Computed values

Task: estimate the DFT (r2SCAN) result for AuP2 (space group Cmmm).
Answer: stiffness matrix element C44 9.7 GPa, stiffness matrix element C55 10.8 GPa and stiffness matrix element C66 5.7 GPa

Task: estimate the r²SCAN+rVV10 result for AlI₄Tl (space group No. 14).
Answer: volume 41.3 Å3/atom

Q: What does DFT (r2SCAN) give for Cu₄LaZn₈ (space group No. 139)?
A: The mean La Bader volume is 21.0 Å^3, the mean Cu Bader volume is 13.7 Å^3 and the mean Zn Bader volume is 14.6 Å^3.

Task: estimate the DFT (r2SCAN) result for Sc5PtAl4 (space group P4/mmm).
Answer: absorption cross section per particle volume (C_abs/V) for a small sphere immersed in water, 400 to 700 nm 16 μm²/μm³ and absorption cross section per particle volume (C_abs/V) for a small sphere immersed in water, 700 to 1350 nm 3.9 μm²/μm³